First-principles data

m-hafnium oxide, Li(Hf), N↑ − N↓ equivalent to 0 μB at q = -1 and 1 μB at q = -2, higher-lying local minimum at q = -2
functional: HISS
remark: one charge is never the lowest (negative U)
mass-weighted displacement ΔQ between the charge states (-1/-2): 6.80 amu^½ Å
largest displacement of an atom between the charge states (-1/-2): 0.83 Å